* copper metaborate CuB2O4: r2SCAN density 4.01 g/cm³, energy above competing phases -49 meV/atom, cohesive energy 6.04 eV/atom; vs observed: density = 3.859 g/cm³ (tetragonal)
* Mg2InSbO6 [R3, rhombohedral]: r2SCAN+rVV10 bulk modulus 159 GPa
* germanium disulphide [I213, cubic]: r2SCAN+rVV10 theoretical band gap 2.9 eV; vs observed: GeS2 (amorphous): optical gap = 3.07 eV (298 K, Tauc gap)
* Tb2CdTe4 [Fd-3m, cubic]: r2SCAN volume 36 Å³ per atom
* Zr36Au17C18P [P-6m2, hexagonal]: PBEsol shear modulus 60 GPa, Young's modulus 160 GPa
* Ba2CuUO6 [I4/m, tetragonal], element: O: r2SCAN energy of a vacancy of O in a face 2.54 eV
* Na2SiAs2 [Ibam, orthorhombic]: HSE06 theoretical band gap 1.3 eV
* BaIr4Bi12 [Im-3]: r2SCAN+rVV10 magnetic moment 0.0 μB per atom
* HgAl4 [Cmcm]: r2SCAN density 5.71 g/cm³, energy above competing phases 26 meV/atom, cohesive energy 2.94 eV/atom, states at Fermi level 0.35 per eV per atom
* LuScMg4Rh4 [Cmmm], (010) surface, sites: 2: the study of adsorption in the RPA (on RPBE's orbitals and structures) energy of CO on one atom less that at its best other site, in the RPA -0.09 eV
* MgIn8 [Immm, orthorhombic]: r2SCAN+rVV10 magnetic moment 0.0 μB per atom
* RbSr5Cr8P8 [P4/mmm]: r2SCAN+rVV10 states at Fermi level 0.45 per eV per atom